Task: estimate the HSE result for N on O's site in amorphous InGaZnO4 of low density (5.24 g/cm³) (at an O site originally bonded to Zn at 1.99 Å, Zn at 2.00 Å, In at 2.05 Å, In at 2.16 Å) (remark: a learned potential made the glass; not checked against measurements, and a related check on crystals missed; one site in one model).
Answer: O vacancy filling energy relative to ½N2 (q = 0 empty, q = -1 filled, E_F at the CBM, negative if exothermic) 0.57 eV and O vacancy filling energy relative to ½N2 (q = +2 empty, q = -1 filled, E_F at the CBM, negative if exothermic) 0.12 eV